Crystal, Space group, Method, Result
TaNbO4, "Cmmm, #65", r2SCAN+rVV10, "width of the transparency window above the lowest plasmon 0.87 eV; width of the energy window where the principal components of Re ε differ in sign 1.59 eV; CIE 1976 a,b chroma 2; CIE L* 66; a* (+ red, − green) 1; CIE 1976 colour parameter b* 1"
BaSrNb2O6, "P4/mmm, #123", r²SCAN, "width of the transparency window above the lowest plasmon 0.53 eV; width of the energy window where the principal components of Re ε differ in sign 0.00 eV; CIE 1976 a,b chroma 82; CIE L* 59; a* (+ red, − green) 60; CIE 1976 colour parameter b* 55"
NaLi2Ge, "Fm-3m, #225", r²SCAN, "width of the transparency window above the lowest plasmon 0.69 eV; width of the energy window where the principal components of Re ε differ in sign 0.00 eV; CIE 1976 a,b chroma 54; CIE L* 44; a* (+ red, − green) 54; CIE 1976 colour parameter b* -8"
KNaAu, Pnma, r²SCAN, "width of the transparency window above the lowest plasmon 0.33 eV; width of the energy window where the principal components of Re ε differ in sign 0.00 eV; CIE 1976 a,b chroma 35; CIE L* 77; a* (+ red, − green) -5; CIE 1976 colour parameter b* 35"
Ba2MgOsO6, Fm-3m, r²SCAN, "width of the transparency window above the lowest plasmon 1.54 eV; width of the energy window where the principal components of Re ε differ in sign 0.00 eV; CIE 1976 a,b chroma 11; CIE L* 52; a* (+ red, − green) 0.00; CIE 1976 colour parameter b* -11"
BaAcTe2, "R-3m, #166", r2SCAN+rVV10, "width of the transparency window above the lowest plasmon 1.37 eV; width of the energy window where the principal components of Re ε differ in sign 0.00 eV; CIE 1976 a,b chroma 18; CIE L* 38; a* (+ red, − green) -3; CIE 1976 colour parameter b* -17"
KScBrCl2, "Cmcm, #63", r2SCAN+rVV10, "width of the transparency window above the lowest plasmon 3.78 eV; width of the energy window where the principal components of Re ε differ in sign 1.42 eV; CIE 1976 a,b chroma 14; CIE L* 32; a* (+ red, − green) 13; CIE 1976 colour parameter b* 4"
K3SrNiGe, "P4/nmm, #129", r²SCAN, "width of the transparency window above the lowest plasmon 0.00 eV; width of the energy window where the principal components of Re ε differ in sign 0.00 eV; CIE 1976 a,b chroma 19; CIE L* 79; a* (+ red, − green) -2; CIE 1976 colour parameter b* 19"
SrPbBi, "P6_3/mmc, #194", r²SCAN, "width of the transparency window above the lowest plasmon 0.00 eV; width of the energy window where the principal components of Re ε differ in sign 0.00 eV; CIE 1976 a,b chroma 2; CIE L* 82; a* (+ red, − green) -1; CIE 1976 colour parameter b* -2"
K2Cd3BH4, "P3, #143", r2SCAN+rVV10, "width of the transparency window above the lowest plasmon 0.00 eV; width of the energy window where the principal components of Re ε differ in sign 0.95 eV; CIE 1976 a,b chroma 6; CIE L* 78; a* (+ red, − green) -4; CIE 1976 colour parameter b* -5"
SrHg, "Pm-3m, #221", r²SCAN, "width of the transparency window above the lowest plasmon 0.00 eV; width of the energy window where the principal components of Re ε differ in sign 0.00 eV; CIE L* 85; lowest principal plasma energy 5.43 eV; total solar absorptance of a smooth, flat surface 28 %; Q_LSP (−ε′/ε″) at 633 nm 1.31"
KNaCu5P3, R3m, r2SCAN+rVV10, "width of the transparency window above the lowest plasmon 0.00 eV; width of the energy window where the principal components of Re ε differ in sign 1.33 eV; CIE 1976 a,b chroma 18; CIE L* 60; a* (+ red, − green) 10; CIE 1976 colour parameter b* -15"
MgCuGe, "P4/nmm, #129", r²SCAN, "width of the transparency window above the lowest plasmon 0.00 eV; width of the energy window where the principal components of Re ε differ in sign 0.00 eV; CIE 1976 a,b chroma 29; CIE L* 65; a* (+ red, − green) 29; CIE 1976 colour parameter b* -6"
Heusler Pd2ZrAl, -, r²SCAN, "width of the transparency window above the lowest plasmon 0.00 eV; width of the energy window where the principal components of Re ε differ in sign 0.00 eV; CIE 1976 a,b chroma 7; CIE L* 69; a* (+ red, − green) -4; CIE 1976 colour parameter b* 5"
NaMo2S4, Pnnm, r²SCAN, "width of the transparency window above the lowest plasmon 0.00 eV; width of the energy window where the principal components of Re ε differ in sign 0.00 eV; CIE 1976 a,b chroma 10; CIE L* 64; a* (+ red, − green) -2; CIE 1976 colour parameter b* -9"
Sr2Bi2CuO6, "I4/mmm, #139", r²SCAN, "width of the transparency window above the lowest plasmon 0.71 eV; width of the energy window where the principal components of Re ε differ in sign 0.79 eV; CIE 1976 a,b chroma 9; CIE L* 51; a* (+ red, − green) -5; CIE 1976 colour parameter b* -7"
Li2PtSi, "P4_2/mmc, #131", r²SCAN, "width of the transparency window above the lowest plasmon 0.00 eV; width of the energy window where the principal components of Re ε differ in sign 0.00 eV; CIE 1976 a,b chroma 13; CIE L* 78; a* (+ red, − green) -4; CIE 1976 colour parameter b* 12"
Li5Ni3N3, "P-62m, #189", r2SCAN+rVV10, "width of the transparency window above the lowest plasmon 0.34 eV; width of the energy window where the principal components of Re ε differ in sign 0.78 eV; CIE 1976 a,b chroma 1; CIE L* 73; a* (+ red, − green) 1; CIE 1976 colour parameter b* 1"
Lu2PtCO2, "Immm, #71", r2SCAN+rVV10, "width of the transparency window above the lowest plasmon 0.00 eV; width of the energy window where the principal components of Re ε differ in sign 2.54 eV; CIE 1976 a,b chroma 13; CIE L* 71; a* (+ red, − green) 0.00; CIE 1976 colour parameter b* 13"
Na2Pt2B, "P4/mbm, #127", r²SCAN, "width of the transparency window above the lowest plasmon 0.13 eV; width of the energy window where the principal components of Re ε differ in sign 0.34 eV; CIE 1976 a,b chroma 14; CIE L* 57; a* (+ red, − green) 1; CIE 1976 colour parameter b* -14"
Li3TlCl2, "P-3m1, #164", r2SCAN+rVV10, "width of the transparency window above the lowest plasmon 0.85 eV; width of the energy window where the principal components of Re ε differ in sign 1.56 eV; CIE 1976 a,b chroma 5; CIE L* 78; a* (+ red, − green) -5; CIE 1976 colour parameter b* -2"
Li2Ca3N6, "P6_3/mcm, #193", r2SCAN+rVV10, "width of the transparency window above the lowest plasmon 1.46 eV; width of the energy window where the principal components of Re ε differ in sign 0.73 eV; CIE 1976 a,b chroma 19; CIE L* 75; a* (+ red, − green) 2; CIE 1976 colour parameter b* 19"
TeI4F2, "I4/mmm, #139", r²SCAN, "width of the transparency window above the lowest plasmon 0.90 eV; width of the energy window where the principal components of Re ε differ in sign 1.88 eV; CIE 1976 a,b chroma 4; CIE L* 83; a* (+ red, − green) -3; CIE 1976 colour parameter b* 2"
ThGeTe, "I4/mmm, #139", r2SCAN+D4, "width of the transparency window above the lowest plasmon 0.00 eV; width of the energy window where the principal components of Re ε differ in sign 0.65 eV; CIE 1976 a,b chroma 9; CIE L* 69; a* (+ red, − green) -2; CIE 1976 colour parameter b* -9"
Hg4TaCl6, "Cmcm, #63", r2SCAN+rVV10, "width of the transparency window above the lowest plasmon 0.24 eV; width of the energy window where the principal components of Re ε differ in sign 2.32 eV; CIE 1976 a,b chroma 19; CIE L* 71; a* (+ red, − green) -4; CIE 1976 colour parameter b* 18"
WOF2, "C2/m, #12", r2SCAN+rVV10, "width of the transparency window above the lowest plasmon 1.01 eV; width of the energy window where the principal components of Re ε differ in sign 2.21 eV; CIE 1976 a,b chroma 3; CIE L* 74; a* (+ red, − green) 0.00; CIE 1976 colour parameter b* -3"
CsCu4Se3, "P4/mmm, #123", r2SCAN+rVV10, "width of the transparency window above the lowest plasmon 0.42 eV; width of the energy window where the principal components of Re ε differ in sign 0.00 eV; CIE 1976 a,b chroma 4; CIE L* 54; a* (+ red, − green) -4; CIE 1976 colour parameter b* -1"
Na2LuO2, "R-3m, #166", r2SCAN+rVV10, "width of the transparency window above the lowest plasmon 3.23 eV; width of the energy window where the principal components of Re ε differ in sign 1.86 eV; CIE 1976 a,b chroma 53; CIE L* 61; a* (+ red, − green) 27; CIE 1976 colour parameter b* 46"
ZnSbBr4, "P-42c, #112", r2SCAN+rVV10, "width of the transparency window above the lowest plasmon 1.47 eV; width of the energy window where the principal components of Re ε differ in sign 1.67 eV; CIE 1976 a,b chroma 16; CIE L* 47; a* (+ red, − green) 15; CIE 1976 colour parameter b* -1"
Ba2IrO4, "I4/mmm, #139", r²SCAN, "width of the transparency window above the lowest plasmon 0.79 eV; width of the energy window where the principal components of Re ε differ in sign 0.94 eV; CIE 1976 a,b chroma 5; CIE L* 48; a* (+ red, − green) -4; CIE 1976 colour parameter b* 3"
KSrTa2O6, "P4/mmm, #123", r2SCAN+rVV10, "width of the transparency window above the lowest plasmon 2.89 eV; width of the energy window where the principal components of Re ε differ in sign 0.00 eV; CIE 1976 a,b chroma 57; CIE L* 24; a* (+ red, − green) 57; CIE 1976 colour parameter b* 0.00"
Ca3Au4P4, P-3m1, r2SCAN+rVV10, "width of the transparency window above the lowest plasmon 0.00 eV; width of the energy window where the principal components of Re ε differ in sign 0.38 eV; CIE 1976 a,b chroma 13; CIE L* 72; a* (+ red, − green) -12; CIE 1976 colour parameter b* 5"